Calculated properties

| compound | system | method | remark | switching barrier [meV per formula unit] |
|---|---|---|---|---|
| Ca and Ti co-doped wurtzite AlN (12.5% and 12.5% of cation sites, respectively) | no applied stress, one quasirandom Al36Ca6Ti6N48 supercell, lowest-energy route found for polarity inversion of 48 f.u., path unconstrained | DFT-r2SCAN | not checked against measurements | 55.9 |
| polar orthorhombic (Pca21) ZrO2 with Ba on 3.12% of the cation sites and compensating vacancies on 1.56% of the O sites | (001) film at -2% biaxial strain, one quasi-random Zr31BaO63 cell, lowest unconstrained path found for polarization reversal in 32 formula units | DFT-PBEsol | not checked against measurements; the path passes a structure below both polar states | 24.9 |